Compound; Space group; Case; Method; Remark; Phonon-scattering resonance frequency f_res [THz]
cubic gallium arsenide; -; lead-for-gallium substitution (Pb_Ga), q = +1; r2SCAN + T-matrix; "not checked against measurements; the defect's scattering is probably a little low; a weak resonance can come from the cell's size"; 1.6
ZB indium phosphide; -; boron-for-phosphorus substitution (B_P), q = -2; HSE06 (partly with r2SCAN force constants) + T-matrix; "not checked against measurements; the defect's scattering is probably a little low; a weak resonance can come from the cell's size"; 3.0
zinc-blende BP; F-43m; Ta on B's site, neutral, 2 unpaired electrons; r2SCAN + T-matrix; "not checked against measurements; leaves out scattering by the defect's spin or reorientation"; 2.6
4H-SiC; -; Er dopant on a C site, 4H polytype, C k site, charge state +2, 1 unpaired electron, Er relaxed off-site; PBEsol (partly with r2SCAN force constants) + T-matrix; "not checked against measurements; the defect's scattering is probably a little low; a weak resonance can come from the cell's size; leaves out scattering by the defect's spin or reorientation; from a small supercell, whose images affect the defect strongly"; 1.9